With RPBE on r²SCAN geometries, we obtain for amorphous Cu50Ta50 with one added P atom (relaxed from the largest voids, mean over sites) (remark: the same calculation in r2SCAN missed its lab check; a learned potential made the glass; some hops end in hardly any well; other atoms move most in some hops; single hops understate the barrier to diffusion) a barrier of the easiest single hop of 0.76 eV.